Calculated properties

Compound  Space group  System  Functional  Result
Ag2BaGeSeS3  Cm  -  r2SCAN  powder d 8.32 pm/V; largest d with pump and harmonic polarised alike 13.1 pm/V; Miller ratio 0.054 pm/V
Al2(SeO3)3 (aluminum selenite)  P6_3/m  T = 300 K  r2SCAN  median free path (heat carriers) 54 nm; median speed (heat carriers) 3.0 km/s; median lifetime (heat carriers) 15 ps
La2TeS2  P-3m1  p-type carriers  r2SCAN with spin–orbit coupling  highest power factor over relaxation time (300 K) 7.3 ×10¹⁰ W/(m K² s); highest power factor over relaxation time (600 K) 22 ×10¹⁰ W/(m K² s); highest power factor over relaxation time (900 K) 38 ×10¹⁰ W/(m K² s)
MoNa3O3F3  R3  T = 300 K  r2SCAN  lattice thermal conductivity within one 100 nm grain (a) 1.9 W/(m K); lattice thermal conductivity within one 100 nm grain (b) 1.9 W/(m K); lattice thermal conductivity within one 100 nm grain (c) 1.5 W/(m K)